We ran rev-vdW-DF2 on the band of the O-H stretch of OH bonded to Hf (one mode per cell) at the reacting site after the step (O)2Hf(NEtMe)2* + H2O → (O)2Hf(NEtMe)(OH)* + HNEtMe (earlier: Hf(NEtMe)4 binds at O-H and loses NEtMe as HNEtMe, then the grafted group loses NEtMe as HNEtMe to another O-H) on amorphous SiO2 with 4.1 OH per nm² (1.5 nm² cell) (remark: such values missed their lab check in r2SCAN+rVV10; one small patch, and a learned potential made the glass; the product may have lower forms) and found that its harmonic normal-mode frequency is 3777 cm-1.